Calculated properties

According to PET-MAD-S 1.6 (machine-learned potential), Sc₂BiSe (R3m) has a shear modulus (Hill average) of 37.58 GPa, a Young's modulus (Hill average) of 95.10 GPa, an elastic constant C11 of 107.1 GPa, an elastic constant C12 of 33.21 GPa, an elastic constant C13 of 53.69 GPa and an elastic constant C33 of 119.2 GPa.
According to SevenNet-0 (machine-learned potential), RuAg₃Cu₄ (P2/m) has a shear modulus (Hill average) of 30.42 GPa, a Young's modulus (Hill average) of 84.21 GPa, a Poisson's ratio (Hill average) of 0.384, a longitudinal speed of sound in a polycrystal of 4.106 km/s, a transverse speed of sound in a polycrystal of 1.780 km/s and an elastic Debye temperature of 244.5 K.
At the PET-OMat-S (machine-learned potential) level, RhNi₇ (Fm3̄m) shows a shear modulus (Hill average) of 95.09 GPa, a Young's modulus (Hill average) of 246.3 GPa, an elastic constant C11 of 279.4 GPa, an elastic constant C12 of 160.8 GPa, an elastic constant C44 of 130.5 GPa and a Poisson's ratio (Hill average) of 0.295.
At the SevenNet-0 (machine-learned potential) level, ScInSe2 (R-3m) shows a shear modulus (Hill average) of 17.87 GPa, a Young's modulus (Hill average) of 46.39 GPa, an elastic constant C11 of 59.78 GPa, an elastic constant C12 of 19.03 GPa, an elastic constant C13 of 28.44 GPa and an elastic constant C33 of 81.21 GPa.
At the PET-OMAD-S (machine-learned potential) level, Pd₃Al₂Sn₃ (R3̄m) shows a shear modulus (Hill average) of 32.60 GPa, a Young's modulus (Hill average) of 88.13 GPa, an elastic constant C11 of 113.4 GPa, an elastic constant C12 of 71.47 GPa, an elastic constant C13 of 95.15 GPa and an elastic constant C33 of 203.4 GPa.
At the GGA-PBEsol level, Pb5GeSe3S3 (P4/mmm) (on the lattice of Pb5SnSe3S3) shows a shear modulus (Hill average) of 29.81 GPa, a Young's modulus (Hill average) of 74.87 GPa, an elastic constant C11 of 92.35 GPa, an elastic constant C12 of 51.57 GPa, an elastic constant C13 of 12.14 GPa and an elastic constant C33 of 124.1 GPa.
At the PET-OMat-S (machine-learned potential) level, Ta₄ReWMnFe (Pmm2) shows a shear modulus (Hill average) of 103.7 GPa, a Young's modulus (Hill average) of 271.6 GPa, a Poisson's ratio (Hill average) of 0.309, a longitudinal speed of sound in a polycrystal of 4.843 km/s, a transverse speed of sound in a polycrystal of 2.546 km/s and an elastic Debye temperature of 339.1 K.
According to PET-OMAD-S (machine-learned potential), LiZrCu₄ (F4̄3m) has a shear modulus (Hill average) of 54.71 GPa, a Young's modulus (Hill average) of 141.6 GPa, an elastic constant C11 of 171.6 GPa, an elastic constant C12 of 86.47 GPa, an elastic constant C44 of 64.70 GPa and a Poisson's ratio (Hill average) of 0.294.
According to GGA-PBEsol, MgAs₂ (Cmce) (cell parameters taken from MgP₂) has a shear modulus (Hill average) of 40.91 GPa, a Young's modulus (Hill average) of 108.8 GPa, a Poisson's ratio (Hill average) of 0.330, a longitudinal speed of sound in a polycrystal of 5.552 km/s, a transverse speed of sound in a polycrystal of 2.796 km/s and an elastic Debye temperature of 353.4 K.
According to SevenNet-l3i5 (machine-learned potential), Rh₃Pd₂ (R3̄m) has a shear modulus (Hill average) of 71.72 GPa, a Young's modulus (Hill average) of 192.7 GPa, an elastic constant C11 of 339.6 GPa, an elastic constant C12 of 161.1 GPa, an elastic constant C13 of 128.9 GPa and an elastic constant C33 of 329.9 GPa.
According to SevenNet-l3i5 (machine-learned potential), In₃GaAl₂P₆ (C222) has a shear modulus (Hill average) of 37.82 GPa, a Young's modulus (Hill average) of 95.02 GPa, a Poisson's ratio (Hill average) of 0.256, a Vickers hardness (empirical estimate) of 5.710 GPa, a longitudinal speed of sound in a polycrystal of 5.483 km/s and a transverse speed of sound in a polycrystal of 3.139 km/s.
At the PET-OMat-S (machine-learned potential) level, ordered MnAl₁.₅Ga₁.₅ (P2/m) shows a shear modulus (Hill average) of 55.72 GPa, a Young's modulus (Hill average) of 142.4 GPa, an energy relative to the C222 order of 5.318 meV/atom, a Poisson's ratio (Hill average) of 0.278, a longitudinal speed of sound in a polycrystal of 5.607 km/s and a transverse speed of sound in a polycrystal of 3.109 km/s.